With r2SCAN, we obtain for GaSiO₃ (C2/c) a crystallographic density Dx of 3.22 g/cc, an energy relative to competing phases of 61 meV/atom and a cohesive energy of 5.67 eV atom⁻¹. With r2SCAN, we obtain for NbV₂O₇ (Pa-3) a crystallographic density Dx of 3.05 g/cc, an energy relative to competing phases of 34 meV/atom, a cohesive energy of 6.23 eV atom⁻¹ and an electronic density of states at the Fermi level N(EF) of 0.36 per eV per atom. With PBEsol, we obtain for Li₂SrZn₂Si₂ (R-3m) a crystallographic density Dx of 3.75 g/cc, an energy relative to competing phases of -18 meV/atom and an electronic density of states at the Fermi level N(EF) of 0.22 per eV per atom. Calculations on Zr₄Zn₂O (C2/m) with r2SCAN yield a crystallographic density Dx of 6.92 g/cc, an energy relative to competing phases of 26 meV/atom, a cohesive energy of 5.10 eV atom⁻¹ and an electronic density of states at the Fermi level N(EF) of 0.87 per eV per atom. Calculations on TiSn₂ (Fddd) with r2SCAN yield a crystallographic density Dx of 7.55 g/cc, an energy relative to competing phases of 69 meV/atom, a cohesive energy of 3.92 eV atom⁻¹ and an electronic density of states at the Fermi level N(EF) of 0.40 per eV per atom. Calculations on Fe₃B₄ (Immm) with r2SCAN yield a crystallographic density Dx of 6.46 g/cc, an energy relative to competing phases of 72 meV/atom, a cohesive energy of 5.69 eV atom⁻¹ and an electronic density of states at the Fermi level N(EF) of 0.26 per eV per atom. Calculations on Ruddlesden-Popper K₃Zn₂F₇ with r2SCAN yield a crystallographic density Dx of 3.66 g/cc, an energy relative to competing phases of 0 meV/atom and a cohesive energy of 3.83 eV atom⁻¹. Calculations on Ba₃Mo₂O₇ (I4/mmm) with r2SCAN+U yield a crystallographic density Dx of 6.60 g/cc and an energy relative to competing phases of 20 meV/atom.